amorphous InGaZnO4 (cooled at 3 K/ps), O atom (bonded to 1 In, 2 Ga and 1 Zn; 2.90 Å from the defect) at an O vacancy (charge +2; the missing O was bonded to 1 In, 1 Ga and 1 Zn; nearest metals Zn at 2.3 Å, Zn at 2.8 Å, Ga at 3.0 Å, Ga at 3.0 Å and In at 3.2 Å) | r²SCAN (remark: such values missed their lab check; a learned potential made the glass; the sign means little, as η is near 1) | quadrupole coupling C_Q of ¹⁷O: -2.73 MHz | field-gradient asymmetry η: 0.90